Simulation summary

| Crystal | Space group | Case | Theory | Remark | Result |
|---|---|---|---|---|---|
| BiSbTe3 | P2/m | interstitial B, an ordered alloy | HSE06 | a charge may not be stable; a lower state may be missing; a further charge may be stable; this method missed its lab check | highest stable charge 3 e |
| luzonite Ga0.75Al0.25As | - | C in an interstitial position, an ordered alloy | r²SCAN with HSE06 band edges | a lower state may be missing | highest stable charge 1 e; lowest stable charge -1 e |
| rhombohedral YOF | R-3m | interstitial Pd | r²SCAN with HSE06 band edges | a further charge may be stable; a lower state may be missing; the carriers may be the host's own; a charge may not be stable | highest stable charge 4 e |
| tetragonal MgF2 | - | Ag in an interstitial position | HSE06 | a lower state may be missing; the guest may have taken a host atom's site; this method missed its lab check | highest stable charge 2 e; lowest stable charge -1 e |
| rhombohedral LaAlO3 | - | B substituting for La | DD-RSH-CAM | a lower state may be missing | highest stable charge 1 e |
| zinc-blende ZnS | F-43m | interstitial Au | DD-RSH-CAM | a lower state may be missing; this method missed its lab check | highest stable charge 1 e; lowest stable charge -1 e |
| Ga3AlP4 | P-43m | Re on Al's site, an ordered alloy | r²SCAN with HSE06 band edges | a charge may not be stable | highest stable charge 2 e |
| InP | - | Cu substituting for In | HSE06 | this method missed its lab check | highest stable charge 0.00 e; lowest stable charge -2 e |
| 2H-MoSe2 | P63/mmc | Li on Mo's site | DD-RSH-CAM | - | highest stable charge 0.00 e; lowest stable charge -2 e |
| wurtzite BeO | - | Na substituting for Be | DD-RSH-CAM | a lower state may be missing; a further charge may be stable; this method missed its lab check | highest stable charge 2 e; lowest stable charge -1 e |
| B1 PbS | - | Ta substituting for Pb | DD-RSH-CAM | a further charge may be stable; this method missed its lab check | highest stable charge 3 e; lowest stable charge 0.00 e |
| cubic ordered Ga0.25Al0.75P | P-43m, #215 | Ni substituting for Ga, an ordered alloy | DD-RSH-CAM | this method missed its lab check | highest stable charge 0.00 e; lowest stable charge -1 e |
| Al2SbAs | P-4m2 | interstitial B, an ordered alloy | HSE06 | a lower state may be missing; this method missed its lab check | highest stable charge 1 e; lowest stable charge -1 e |
| MgZn3Se4 | P-43m | N on Se's site, an ordered alloy | r²SCAN with HSE06 band edges | a further charge may be stable; this method missed its lab check | highest stable charge 0.00 e; lowest stable charge -1 e |
| monoclinic ordered Ga0.125Al0.875N | Cm, #8 | Pd substituting for Al, an ordered alloy, on the 2a site with 4 N neighbours at a mean 1.90 Å | r²SCAN with HSE06 band edges | - | highest stable charge 2 e; lowest stable charge -3 e |
| cubic ordered ZnSe0.25S0.75 | P-43m, #215 | Sn substituting for Zn, an ordered alloy | DD-RSH-CAM | - | highest stable charge 2 e; lowest stable charge 0.00 e |
| tetragonal PbTiO3 | P4mm | Se on O's site, on the 1b site with 1 Ti neighbours at a mean 1.76 Å | DD-RSH-CAM | a further charge may be stable | highest stable charge 6 e; lowest stable charge 0.00 e |
| triclinic ordered GeSe0.75S0.25 | P-1, #2 | Ta substituting for Ge, an ordered alloy, on the 2i site with 1 S + 2 Se neighbours at a mean 2.53 Å | r²SCAN+rVV10 with HSE06 band edges | a charge may not be stable | highest stable charge 3 e; lowest stable charge -2 e |
| tetragonal ordered In0.5Al0.5P | P-4m2, #115 | Zr substituting for Al | HSE06 | this method missed its lab check | highest stable charge 1 e; lowest stable charge -1 e |
| monoclinic ordered Sc0.125Al0.875N | Cm, #8 | Pd in an interstitial position, an ordered alloy | DD-RSH-CAM | a lower state may be missing; a further charge may be stable; this method missed its lab check | highest stable charge 4 e |
| orthorhombic Si2CN4 | Aea2, #41 | Re substituting for Si | r²SCAN with HSE06 band edges | - | highest stable charge 2 e |
| paraguanajuatite (Bi2Se3) | - | Br substituting for Se, on the 6c site with 3 Bi neighbours at a mean 2.85 Å | r²SCAN+rVV10 with HSE06 band edges | a further charge may be stable; this method missed its lab check | highest stable charge 1 e; lowest stable charge 0.00 e |
| In3AlAs4 | P-43m | Ca on Al's site, an ordered alloy | r²SCAN+rVV10 with HSE06 band edges | a further charge may be stable; this method missed its lab check | highest stable charge 0.00 e; lowest stable charge -1 e |
| tetragonal perovskite BaTiO3 | - | C substituting for O, on the 2c site with 2 Ti neighbours at a mean 1.99 Å | DD-RSH-CAM | the perfect host is probably unstable at 0 K; a further charge may be stable | highest stable charge 6 e |
| ordered Hf0.5Zr0.5O2 | P-1, #2 | Ag substituting for Hf, an ordered alloy | HSE06 | - | highest stable charge 1 e; lowest stable charge -3 e |
| cubic ordered In0.25Al0.75As | P-43m, #215 | Sn substituting for Al, an ordered alloy | r²SCAN with HSE06 band edges | a further charge may be stable; this method missed its lab check | highest stable charge 1 e; lowest stable charge 0.00 e |
| rhombohedral AlF3 | - | Ag in an interstitial position | DD-RSH-CAM | a lower state may be missing; the carriers may be the host's own; a charge may not be stable; a further charge may be stable; this method missed its lab check | highest stable charge 3 e |
| Al8SbAs7 | F-43m | I on Sb's site, an ordered alloy | DD-RSH-CAM | a further charge may be stable | highest stable charge 2 e; lowest stable charge 0.00 e |
| stibnite Sb2S3 | Pnma, #62 | P in an interstitial position | r²SCAN+rVV10 with HSE06 band edges | a lower state may be missing | highest stable charge 5 e |
| tetragonal ordered Mg0.5Zn0.5Se | P-4m2, #115 | Pt substituting for Zn, an ordered alloy | HSE06 | - | highest stable charge 1 e; lowest stable charge -2 e |
| cubic Sc2O3 | Ia-3, #206 | Nb substituting for Sc, on the 8a site with 6 O neighbours at a mean 2.12 Å | r²SCAN with HSE06 band edges | - | highest stable charge 2 e; lowest stable charge -2 e |
| paratellurite (TeO2) | - | Y substituting for Te | HSE06 | not checked against measurements | highest stable charge 3 e; lowest stable charge -1 e |